First-principles data

Q: What does r2SCAN+rVV10 give for Bi₂SeS₂ [Pnma, #62]?
A: The formation energy from the elements is -0.4 eV atom⁻¹.

Task: estimate the RPBE result for the (011) surface of YMg₃Ga₂ intermetallic [Immm, #71].
Answer: RPBE ΔE_ads(*Cl) -2.064 eV

Task: estimate the r²SCAN result for the (201) surface of Tb4CuS3 [Cmmm].
Answer: specific surface energy 0.8 J/m^2

Task: estimate the r²SCAN result for the (131) surface of La₂Pd₄Al₃ intermetallic [Cmce, #64].
Answer: specific surface energy 1.1 J/m^2

Task: estimate the r²SCAN result for calcium chromium oxide (CaCrO₃) [Pnma, #62].
Answer: theoretical bandgap energy 0.4 eV

Q: What does r2SCAN+rVV10 give for K3I2Br [P-3m1]?
A: The G-modulus is 8 GPa and the E is 20 GPa.

Q: What does r²SCAN give for Cs₃CaEu₄Mo₈O₃₂ [P1, #1] (remark: the magnetic order is undecided)?
A: The site magnetic moment (max.) is 6.13 μB, the μ_0M_s is 0.37 T, the magnitude of the spin polarization at the Fermi level is 100 % and the lowest energy among non-FM spin configurations, referenced to FM is 0.0 meV per magnetic atom.

Q: What does HSE give for Lu₂GeO₅ [C2/c, #15]?
A: The formation energy from the elements is -3.0 eV atom⁻¹.

Task: estimate the HSE result for Ca₃Cu₁₂NiSn₁₆O₄₈ [Fmm2, #42] (remark: the magnetic order is undecided).
Answer: magnetic moment 0.1 μB per atom

Task: estimate the HSE result for Ca₃GeN₃ [R3̄, #148].
Answer: theoretical minimum direct band gap 1.66 eV and theoretical fundamental gap including spin–orbit effects 1.25 eV

Q: What does r²SCAN give for vanadium tungsten boride (VW₂B₄) [Immm, #71]?
A: The G-modulus is 220 GPa and the E is 538 GPa.

Q: What does r²SCAN give for the (001) surface of NaMg₄Pd₅ intermetallic [P4/mmm, #123]?
A: The specific surface energy is 0.6 J/m^2.

Q: What does r²SCAN give for Hf3C2 [C2/m]?
A: The formation energy from the elements is -0.9 eV atom⁻¹.

Task: estimate the r²SCAN result for the (011̄) surface of lanthanum bismuth oxide (La₁₀Bi₈O₂₇) [P1, #1].
Answer: specific surface energy 0.4 J/m^2

Task: estimate the r²SCAN result for huntite-type TbGa₃(BO₃)₄ (remark: 4f levels left out).
Answer: theoretical bandgap energy 5.5 eV

Task: estimate the HSE result for half-Heusler YbPtSb.
Answer: theoretical bandgap energy 0.2 eV

Q: What does HSE06 with spin-orbit coupling where it matters, at 300 K give for Ga2SnTe [I-42d]?
A: The m*_DOS,h (HSE06) is 0.50 m_e.

Task: estimate the r²SCAN result for zirconium vanadium selenide (ZrV₂Se₄) [Cm, #8].
Answer: magnetic moment 0.0 μB per atom

Task: estimate the r2SCAN+U result for Lu16Cu15NbO48 [P-1].
Answer: formation energy from the elements -2.4 eV atom⁻¹

Task: estimate the r²SCAN result for cubic Laves phase HfFe₂.
Answer: volume 14 Å³/atom

Task: estimate the HSE result for ZnMnGeO₄ [R3̄, #148].
Answer: volume 14 Å³/atom

Q: What does r²SCAN give for the (111) Nb₆GeSb surface [Pm3̄, #200]?
A: The electron work function is 3.8 eV.

Q: What does r²SCAN give for Gd8Lu7GaO24 [P-1] (remark: the magnetic order is undecided)?
A: The magnetic moment is 0.0 μB per atom.

Q: What does r²SCAN give for the (02-3) surface of La8Sc7InO24 [P-1]?
A: The specific surface energy is 1.2 J/m^2.